Computed values

Bi$_2$LuO$_4$Br (P4/mmm), at 300 K
functional: DFT-r2SCAN
upper cut-off frequency enclosing 50% of the integrated spectral thermal conductivity κ(ω) for 100 nm grains: 71 1/cm
upper cut-off frequency enclosing 90% of the integrated spectral thermal conductivity κ(ω) for 100 nm grains: 325 1/cm